Computed values

1. Ca2Cu2Ag (P4/mbm, No. 127): r2SCAN meta-GGA distance between nearest copper atoms 2.40 Å, Ca–Cu nearest-neighbor distance 2.91 Å, Cu–Ag nearest-neighbor distance 2.91 Å
2. Cs5Rb2OCl (Cmc21): r2SCAN+rVV10 Cs–O nearest-neighbor distance 2.69 Å, Cs–Cl nearest-neighbor distance 3.40 Å, Cs–Rb nearest-neighbor distance 4.83 Å, distance between nearest rubidium atoms 4.91 Å